First-principles data

Task: estimate the r2SCAN ΔSCF on r2SCAN+rVV10 geometries result for a Ru atom (bonded to 10 C, and to Al of the surface) of intact adsorbed RuCp2 on bare (0001) surface of α-Al$_{2}$O$_{3}$ (adsorption density 0.73 nm⁻²) (remark: its lab check passed, but had no case like this; its calibration, in a metal, may not carry over; less sure for a transition metal in a compound).
Answer: core-level Ru 3d5/2 binding energy (from the vacuum level of the adsorbate-free surface, calibrated to one measured line) 286.30 eV

Task: estimate the RPBE ΔSCF on r2SCAN+rVV10 geometries result for a surface Ru atom (bonded to O and 9 Ru, and to C and F of the adsorbate; 1.0 Å below the adsorbate-free surface's top heavy atom) beside reacted CF2 (split into CF (on Ru) and F (on Ru)) on Ru(0001)-p(2×2)-O (θ = 1/4, hcp sites) (adsorption density 0.99 nm⁻²) (remark: its lab check passed, but had no case like this; other products may be lower).
Answer: core-level Ru 3d5/2 binding energy (from the Fermi level, calibrated to one measured line) 280.29 eV and core-level Ru 3d5/2 binding-energy shift (relative to the substrate's own line) 0.30 eV

Q: What does PBEsol ΔSCF on r2SCAN+rVV10 geometries give for a surface Ru atom (bonded to 6 Al and 4 Ru, and to Si of the adsorbate; 0.1 Å above the adsorbate-free surface's top heavy atom; one of 2 alike) beside reacted SiCl2 (split into ClSi (on Al and Ru) and Cl (on Al and Ru)) on clean RuAl(110) (adsorption density 1.00 nm⁻²) (remark: its lab check passed, but had no case like this; its calibration, in a metal, may not carry over; other products may be lower)?
A: The core-level Ru 3d5/2 binding energy (from the Fermi level, calibrated to one measured line) is 278.81 eV.

Q: What does PBEsol ΔSCF on r2SCAN+rVV10 geometries give for a Ru atom (in C12H15Ru; bonded to H and 7 C, and to Si of the surface) of reacted (benzene)(1,3-cyclohexadiene)ruthenium (turned into C12H15Ru (with H from the slab, on Si)) on Si0.5Ge0.5(100)-(2×1), with one H on each dimer atom (coverage 0.82 per nm²) (remark: its lab check passed, but had no case like this; one random arrangement of the alloy; its calibration, in a metal, may not carry over; other products may be lower; less sure for a transition metal in a compound)?
A: The core-level Ru 3d5/2 binding energy (from the vacuum level of the adsorbate-free surface, calibrated to one measured line) is 284.55 eV.

Q: What does r2SCAN ΔSCF on r2SCAN+rVV10 geometries give for a Ru atom (bonded to 4 O, and to Si of the surface) of intact adsorbed RuO4 on pristine C54 TiSi$_{2}$(001) (adsorption density 0.64 nm⁻²) (remark: its lab check passed, but had no case like this; the thin slab distorts; the surface is metastable, as it has a lower form; partly dissociated, with a bond stretched by over 18%; its calibration, in a metal, may not carry over; at best metastable, as a reacted form is lower; a bond of the surface opens; less sure for a transition metal in a compound)?
A: The core-level Ru 3d5/2 binding energy (from the Fermi level, calibrated to one measured line) is 279.80 eV.